Simulation summary

With r2SCAN+rVV10, we obtain for bis(ethylcyclopentadienyl)ruthenium adsorbed on a full inhibitor layer of (dimethylamino)trimethylsilane (bound by SiMe3(NMe2) + H* → SiC3H9* + C2H7N; 2.8 per nm²) on OH-terminated amorphous SiO2 (4.1 OH nm⁻²) (1.45 nm² periodic slab model) (remark: one patch of a glass that a learned potential made; the slab has a lower form) a shortest distance from the molecule's H to the surface's O of 2.41 angstrom, a z-position of the precursor Ru relative to the top heavy atom of the undisturbed layer of 1.5 angstrom and a q_Bader of the adsorbed molecule of 0.00 e.